Calculations on a (11$\bar{2}$0)-oriented Au$_2$Sb surface (P6$_3$/mmc) (6.2 Å slab) with PBEsol yield a N(E) within ~0.2 eV of E$_F$ of 0.446 states/eV per atom.
Calculations on a (110)-oriented Ta$_2$NbMo$_3$ surface (P4/mmm) (9.0 Å slab) with HISS yield a N(E) within ~0.2 eV of E$_F$ of 0.645 states/eV per atom.
With r2SCAN, we obtain for HfPt$_3$Pd$_4$ (Immm) a N(E) within ~0.2 eV of E$_F$ of 0.801 states/eV per atom.
With HSE03, we obtain for La$_3$Bi$_2$Se (P$\bar{3}$m1) a N(E) within ~0.2 eV of E$_F$ of 0.309 states/eV per atom.
Calculations on a (0001)-oriented YZr$_3$ surface (P6$_3$/mmc) (10.4 Å slab) with vdW-DF2 yield a N(E) within ~0.2 eV of E$_F$ of 1.284 states/eV per atom.
Calculations on the (001) surface of Ti5Ir6Zn (Immm) (18.5 Å film) with HSE12s yield a N(E) within ~0.2 eV of E$_F$ of 0.522 states/eV per atom.
With HSE12s, we obtain for a (101)-oriented Pt$_2$Pd$_3$Cu surface (P4/mmm) (10.7 Å slab) a N(E) within ~0.2 eV of E$_F$ of 0.672 states/eV per atom.
With r2SCAN, we obtain for the (100) surface of MoRh4Pt4 (I4/mmm) (12.2 Å film) a N(E) within ~0.2 eV of E$_F$ of 1.178 states/eV per atom.
With optB86b-vdW, we obtain for the (001) surface of PdAu2Al6 (Immm) (6.3 Å film) (remark: doubtful) a N(E) within ~0.2 eV of E$_F$ of 0.449 states/eV per atom.
With vdW-DF2, we obtain for Sc5Co (C2/m) a N(E) within ~0.2 eV of E$_F$ of 1.385 states/eV per atom.
Calculations on a (100)-oriented Zr$_2$AgAl surface (I4/mmm) (6.4 Å slab) with PBEsol yield a N(E) within ~0.2 eV of E$_F$ of 1.009 states/eV per atom.
Calculations on the (010) surface of Pd5Te (C2/m) (7.9 Å film) with HSE06 yield a N(E) within ~0.2 eV of E$_F$ of 0.434 states/eV per atom.
With HSE06+D3(BJ), we obtain for a two-dimensional structure of HfSbS$_4$ (C2/m) (2-layer slab) a N(E) within ~0.2 eV of E$_F$ of 0.272 states/eV per atom.
With r2SCAN, we obtain for a (110)-oriented Fe$_2$PtAl$_3$ surface (P4/mmm) (8.2 Å slab) a N(E) within ~0.2 eV of E$_F$ of 0.546 states/eV per atom, a spin polarisation near the Fermi level of -28.65 % and a largest atomic spin magnetic moment of 2.515 Bohr magnetons.
Calculations on a (11$\bar{2}$0)-oriented RhCo$_3$Pt surface (R3m) (3.9 Å slab) with PBEsol yield a N(E) within ~0.2 eV of E$_F$ of 1.563 states/eV per atom, a spin polarisation near the Fermi level of -36.25 % and a largest atomic spin magnetic moment of 2.006 Bohr magnetons.
Calculations on VFe$_2$Pd$_6$ (Fmmm) with PBEsol (remark: doubtful) yield a N(E) within ~0.2 eV of E$_F$ of 0.804 states/eV per atom, a spin polarisation near the Fermi level of -47.96 % and a largest atomic spin magnetic moment of 2.852 Bohr magnetons.
With r²SCAN+D3(BJ), we obtain for the (010) surface of Cs2PdAuO4 (Amm2) (10.4 Å film) a N(E) within ~0.2 eV of E$_F$ of 0.729 states/eV per atom.
Calculations on the (110) surface of Co8Si (I4/mmm) (20.8 Å film) with PBEsol yield a N(E) within ~0.2 eV of E$_F$ of 1.141 states/eV per atom, a spin polarisation near the Fermi level of -58.50 % and a largest atomic spin magnetic moment of 1.660 Bohr magnetons.
With PBEsol, we obtain for HfNb$_2$MoC$_4$ (C2/m) a N(E) within ~0.2 eV of E$_F$ of 0.413 states/eV per atom, a polycrystalline shear modulus in the Voigt-Reuss-Hill approximation of 199.6 GPa, an isotropic Young's modulus in the Voigt–Reuss–Hill (VRH) scheme of 492.7 GPa, a Poisson's ratio (Voigt–Reuss–Hill average) of 0.234, a longitudinal wave velocity of the polycrystalline aggregate of 7.758 km/s and a transverse wave speed c$_T$ in a polycrystalline solid of 4.572 km/s.
Calculations on the (110) surface of MgIr4 (I4/m) (4.3 Å film) with HSEsol yield a N(E) within ~0.2 eV of E$_F$ of 0.552 states/eV per atom.
Calculations on a (100)-oriented TaNb$_7$ surface (I4/mmm) (11.6 Å slab) with r²SCAN+SOC yield a N(E) within ~0.2 eV of E$_F$ of 1.385 states/eV per atom.
With HISS, we obtain for the (110) surface of Zr5Rh4Cu (P4/mmm) (4.6 Å film) a N(E) within ~0.2 eV of E$_F$ of 0.621 states/eV per atom.
Calculations on a (11$\bar{2}$0)-oriented Ba$_3$Au surface (R$\bar{3}$m) (11.5 Å slab) with PBEsol yield a N(E) within ~0.2 eV of E$_F$ of 1.263 states/eV per atom.
Calculations on a (110)-oriented MgPtPdAl surface (F$\bar{4}$3m) (17.4 Å slab) with mBEEF yield a N(E) within ~0.2 eV of E$_F$ of 0.393 states/eV per atom.